| Compound | Space group | System | Method | E_form [eV per atom] | experiment |
|---|---|---|---|---|---|
| Cd3(AsO4)2 | No. 14 | - | r2SCAN+rVV10 | -1.47 | Cd3(AsO4)2 (phase not stated): formation enthalpy -1934.3 kJ/mol (298.15 K) |
| Cu2Cd3P10 | No. 160 | - | r2SCAN+rVV10 | -0.18 | - |
| CuAlOTe | No. 129 | - | DFT-HSE06 | -1.04 | - |
| AcNbO4 | No. 88 | - | DFT-r2SCAN | -3.43 | - |
| La3Cu4Ge4 | No. 71 | no spin | DFT-r2SCAN | -0.63 | - |
| DyZnAl | P63/mmc | - | DFT-r2SCAN | -0.51 | - |
| CsAu3Si2 | No. 59 | - | DFT-r2SCAN | -0.25 | - |
| Rb2MoAs2O9 | P-1 | - | r2SCAN+rVV10 | -1.85 | - |